r2SCAN meta-GGA predicts that rhombohedral intermetallic TiAlCu₃ (space group R3m, No. 160) (ordering with R3m symmetry, 50% of pairs unlike) (remark: doubtful: a label or description may not fit the structure that was computed) has an energy difference ΔE with respect to the R3m arrangement having 57% dissimilar-atom pairs of 6.192 meV atom⁻¹.